[DD-r2SCAN] m-zirconia, As substituting for O, O sublattice position coordinated by 3 Zr atoms, mean separation 2.09 Å, total spin magnetization 1 μB (charge state +6), 0 μB (charge state +5), metastable state of the +6 defect (remark: it has rearranged away from the named sites; one charge is never the lowest (negative U); an unsure charge correction; the host also self-traps holes; such values missed their lab check): optical ionization energy (vertical) for hole detrapping from charge +6 = 1.75 eV